Simulation summary

crystal & symmetry & method & bulk modulus B [GPa] \\
\hline
Zn$_{2}$AuGaTe$_{4}$ & I$\bar{4}$2m & r²SCAN & 52 \\
Cd4SbPI2 & Pc & r²SCAN+rVV10 & 30 \\
CuTe$_{2}$ (copper ditelluride) & Pnma & GGA-PBEsol & 64 \\
Mg3As2 & I41/acd & r²SCAN+rVV10 & 54 \\
SnGeSe$_{2}$ & R3m & r²SCAN+rVV10 & 31 \\
Zr4N5 & I4/m & r²SCAN & 211 \\
Ni$_{3}$Sb & I4/mmm & r²SCAN & 187 \\
ScV$_{2}$MoC$_{3}$H & C2/m & r²SCAN & 185 \\
Pb$_{2}$Cu$_{3}$PdO$_{7}$ & P2/m & r²SCAN & 137 \\
CdZnAs$_{2}$ & Pca2$_{1}$ & r²SCAN+rVV10 & 63 \\
Ta4WSb3As & Cm & r²SCAN+rVV10 & 125 \\
HfGeBr$_{3}$Cl$_{3}$ & R3 & r²SCAN & 12 \\
BaBi$_{6}$O & R$\bar{3}$m & r²SCAN & 26 \\
Na$_{3}$Se$_{4}$ & Pm & r²SCAN+rVV10 & 24 \\
ScO (scandium(II) oxide) & P6$_{3}$/mmc & GGA-PBEsol & 193 \\
MgSiSe$_{3}$ & Cm & r²SCAN & 29 \\